Simulation summary

r2SCAN predicts that Al substituting for Ni in LaNiO3 in R-3c (1 in 8) (remark: doubtful: the cells may be in different spin or electronic states, so their differences needn't come from the stated change) has a density of states within about 0.4 eV of the Fermi level of 0.122 states/eV per atom.

r2SCAN gives a neutral Ga-on-Rh antisite (14-fold site) in Sc2Rh5GaB2 in P4/mbm (40-atom cell) a density of states within about 0.4 eV of the Fermi level of 0.304 states/eV per atom.

r2SCAN+SOC predicts that a neutral niobium vacancy defect in Ir9Nb2Ru in P4/mmm (periodic cell with 48 atoms) has a density of states within about 0.4 eV of the Fermi level of 0.695 states/eV per atom.

PBEsol predicts that a neutral Ag-on-Au antisite (next to 4 Ag and 8 Au) in Au2Ag in I41/amd (24-atom cell) (remark: doubtful) has a density of states within about 0.4 eV of the Fermi level of 0.309 states/eV per atom.

r2SCAN gives a gallium substitutional on lead (site 1 of 2) in NbO6Pb2Zr in R3m (1 in every 8 substituted) a density of states within about 0.4 eV of the Fermi level of 0.320 states/eV per atom.

PBEsol gives a germanium substitutional on antimony in Cu2Sb2SnSr in P-3m1 (1 in every 8 substituted) a density of states within about 0.4 eV of the Fermi level of 0.266 states/eV per atom.

r2SCAN+SOC gives Ba2GaIr in R3m a density of states within about 0.4 eV of the Fermi level of 0.885 states/eV per atom.

r2SCAN+SOC predicts that Au substituting for Ni in NbNi2Al in P4/mmm (25% Au) has a density of states within about 0.4 eV of the Fermi level of 0.705 states/eV per atom.

r2SCAN predicts that B substituting for N in Hf4MoC3N2 in R-3m (1 in 6) has a density of states within about 0.4 eV of the Fermi level of 0.241 states/eV per atom.

optB88-vdW predicts that a lead substitutional on arsenic in As2MgPd7Sb2 in C2/m (1 in every 8 substituted) has a density of states within about 0.4 eV of the Fermi level of 0.456 states/eV per atom.

r2SCAN gives Au4Ca2Ga3Mg in P-4m2 a density of states within about 0.4 eV of the Fermi level of 0.434 states/eV per atom.

LDA gives a neutral aluminum vacancy defect (site 2 of 3) in Al3Ga2N4P in R3m (periodic cell with 30 atoms) a density of states within about 0.4 eV of the Fermi level of 0.071 states/eV per atom.

HSE06 gives O9YZr4 in P1 (remark: doubtful: the average over energy may be far from the value at the Fermi level itself, and can even change the other way) a density of states within about 0.4 eV of the Fermi level of 0.182 states/eV per atom.

PBEsol gives Li substituting for Zr in rock-salt ZrC in Fm-3m (1 in 16) a density of states within about 0.4 eV of the Fermi level of 0.270 states/eV per atom.

optB88-vdW gives a hafnium substitutional on palladium in palladium diselenide in Pa-3 (1 in every 8 substituted) a density of states within about 0.4 eV of the Fermi level of 0.627 states/eV per atom.

r2SCAN+SOC gives a neutral phosphorus-on-selenium antisite (site 1 of 2) in PSSc4Se2 in P2/m (periodic cell with 32 atoms) a density of states within about 0.4 eV of the Fermi level of 0.443 states/eV per atom.

HSE06 predicts that a neutral gallium-on-platinum antisite in Ga2PtRh3 in P2/m (periodic cell with 24 atoms) has a density of states within about 0.4 eV of the Fermi level of 0.439 states/eV per atom.

r2SCAN+rVV10 gives AgCu2In8Ni in C222 a density of states within about 0.4 eV of the Fermi level of 0.373 states/eV per atom.

r2SCAN gives a neutral nitrogen vacancy defect in NTi6 in P-31m (periodic cell with 28 atoms) a density of states within about 0.4 eV of the Fermi level of 0.872 states/eV per atom.

HSE06 gives a tantalum substitutional on zirconium (next to 3 C) in AlCNZr3 in P-3m1 (1 in every 18 substituted) a density of states within about 0.4 eV of the Fermi level of 0.301 states/eV per atom.

r2SCAN+SOC gives a lanthanum substitutional on yttrium (8-fold site) in GaPd2Y3 in P4/mmm (1 in every 12 substituted) a density of states within about 0.4 eV of the Fermi level of 0.565 states/eV per atom.

PBEsol gives a neutral nickel vacancy defect in As2NiSrV in I-4m2 (periodic cell with 25 atoms) a density of states within about 0.4 eV of the Fermi level of 0.552 states/eV per atom, a spin polarisation near the Fermi level of 42.08 %, a net spin moment of the cell of 4.932 μB and a largest spin moment on one atom of 1.091 μB.

r2SCAN+SOC predicts that monoclinic NbTe2 in C2/m has a density of states within about 0.4 eV of the Fermi level of 0.436 states/eV per atom.

PBEsol gives an aluminum substitutional on cobalt in cubic Laves phase Co2Yb (1 in every 16 substituted) (remark: doubtful) a density of states within about 0.4 eV of the Fermi level of 2.784 states/eV per atom and a net spin moment of the cell of 18.35 μB.

MS-PBEl predicts that a gallium substitutional on zinc (6-fold site) in TaZn2 in P63/mmc (4.17% Ga-doped) (remark: doubtful: the average over energy may be far from the value at the Fermi level itself, and can even change the other way) has a density of states within about 0.4 eV of the Fermi level of 0.516 states/eV per atom.

r2SCAN+rVV10+SOC gives a silver substitutional on palladium in Pd2Pt9Sb in P4/mmm (1 in every 8 substituted) a density of states within about 0.4 eV of the Fermi level of 1.031 states/eV per atom.

BEEF-vdW gives As3Bi4 in R-3m (remark: doubtful) a density of states within about 0.4 eV of the Fermi level of 0.531 states/eV per atom.

r2SCAN+rVV10 predicts that hP12-WB2 in P63/mmc has a density of states within about 0.4 eV of the Fermi level of 0.250 states/eV per atom.

SG4 predicts that an arsenic substitutional on antimony (5-fold site) in BiRh4Sb3Sr2 in C222 (1 in every 9 substituted) has a density of states within about 0.4 eV of the Fermi level of 0.662 states/eV per atom.

PBEsol predicts that an iron substitutional on nickel (site 3 of 3) in Co3Ni5 in Cmmm (1 in every 20 substituted) has a density of states within about 0.4 eV of the Fermi level of 1.210 states/eV per atom, a spin polarisation near the Fermi level of -67.55 %, a net spin moment of the cell of 34.92 μB and a largest spin moment on one atom of 2.568 μB.

r2SCAN+SOC gives Ti7VCN7 in R3m a density of states within about 0.4 eV of the Fermi level of 0.430 states/eV per atom.

r2SCAN+SOC gives an indium substitutional on vanadium in C15 TaV2 in Fd-3m (1 in every 16 substituted) a density of states within about 0.4 eV of the Fermi level of 0.915 states/eV per atom.